Calculated properties

[r2SCAN] Ti2PbSrO6 (P4/mmm), biaxial ε∥ = +0.75%, (001) plane (remark: doubtful: the result may have an error that comes from the set-up or the analysis): electron effective mass = 0.68 electron masses
[PBE] Al4PAs3 (P3m1): electron effective mass = 0.34 electron masses